compound  symmetry  case  method  remark  result
FeGe2  I4/mcm  (110) surface  BEEF-vdW, on RPBE's structures  -  adsorption energy of H by BEEF-vdW -0.12 eV; adsorption energy of N by BEEF-vdW 0.11 eV; adsorption energy of H less that of N by BEEF-vdW -0.24 eV
ordered Hf0.25Zr0.75(20-21) surface  P63/mmc, no. 194  -  BEEF-vdW, on RPBE's structures  -  adsorption energy of H by BEEF-vdW -0.97 eV
Dy2Fe14Al3  R-3m  (10-11) surface  BEEF-vdW, on RPBE's structures  -  adsorption energy of H by BEEF-vdW -0.65 eV; adsorption energy of S by BEEF-vdW -2.98 eV; adsorption energy of H less that of S by BEEF-vdW 2.33 eV
half-Heusler NbCoSb(1 1 0) surface  F-43m, no. 216  -  BEEF-vdW, on RPBE's structures  -  adsorption energy of H by BEEF-vdW -0.52 eV; adsorption energy of OH by BEEF-vdW -1.41 eV; adsorption energy of H less that of OH by BEEF-vdW 0.88 eV
Hf3SiN(1 3 0) surface  Cmcm, no. 63  -  BEEF-vdW, on RPBE's structures  -  adsorption energy of H by BEEF-vdW -1.28 eV
Pt3Te8(10-10) surface  R-3, no. 148  -  BEEF-vdW, on RPBE's structures  relaxed again to a volume 8% larger than its try's  adsorption energy of H by BEEF-vdW 0.09 eV; adsorption energy of S by BEEF-vdW 0.08 eV; adsorption energy of H less that of S by BEEF-vdW 0.01 eV
NbGaGe(1 1 0) surface  Fdd2, no. 43  slab: large  BEEF-vdW, on RPBE's structures  -  adsorption energy of H by BEEF-vdW -0.35 eV
Ti2VMo2(0 0 1) surface  I4/mmm, no. 139  slab: large  BEEF-vdW, on RPBE's structures  -  adsorption energy of H by BEEF-vdW -0.63 eV
ZrIrCu(1 3 0) surface  Cmcm, no. 63  -  BEEF-vdW, on RPBE's structures  -  adsorption energy of H by BEEF-vdW -0.46 eV
Ni5IrIn3Pb3(1 0 0) surface  Pmm2, no. 25  -  BEEF-vdW, on RPBE's structures  -  adsorption energy of H by BEEF-vdW -0.51 eV; adsorption energy of S by BEEF-vdW -1.52 eV; adsorption energy of H less that of S by BEEF-vdW 1.02 eV
Ti3O4  I4/mmm  (100) surface, slab: large  BEEF-vdW, on RPBE's structures  -  adsorption energy of H by BEEF-vdW 0.03 eV
FeAlB(1 1 1) surface  Cmcm, no. 63  slab: large  BEEF-vdW, on RPBE's structures  relaxed again to a b axis 12% longer than its try's  adsorption energy of H by BEEF-vdW -0.35 eV; adsorption energy of CO by BEEF-vdW -1.55 eV; adsorption energy of H less that of CO by BEEF-vdW 1.20 eV
V2Mn3Ga  Cmmm  (010) surface  BEEF-vdW, on RPBE's structures  relaxed again to a volume 8% smaller than its try's  adsorption energy of H by BEEF-vdW -0.72 eV; adsorption energy of N by BEEF-vdW -1.92 eV; adsorption energy of H less that of N by BEEF-vdW 1.20 eV
stannite Cu2CdGeTe4(0 0 1) surface  -  -  BEEF-vdW, on RPBE's structures  relaxed again to a volume 9% larger than its try's  adsorption energy of H by BEEF-vdW 0.96 eV
RbAu2In5(1 0 3) surface  Immm, no. 71  -  BEEF-vdW, on RPBE's structures  relaxed again to a volume 11% larger than its try's  adsorption energy of H by BEEF-vdW 0.39 eV; adsorption energy of CO by BEEF-vdW -0.05 eV; adsorption energy of H less that of CO by BEEF-vdW 0.44 eV
HfZn4(0 1 1) surface  Imma, no. 74  -  BEEF-vdW, on RPBE's structures  -  adsorption energy of H by BEEF-vdW -0.33 eV; adsorption energy of N by BEEF-vdW -1.54 eV; adsorption energy of H less that of N by BEEF-vdW 1.20 eV